crystal	symmetry	system	functional	total spin moment m_s of the cell [μB]	maximum local spin moment [μB]
rhombohedral Ag2PbMnCl6	R-3, no. 148	neutral chlorine interstitial (Cl_i), calculated in a cell of 30 atoms	GAM	13.99	4.541